Calculated properties

Within r2SCAN, ScTa63N64 [Fm-3m] is found to have a magnetic moment of 0.00 μ_B/atom.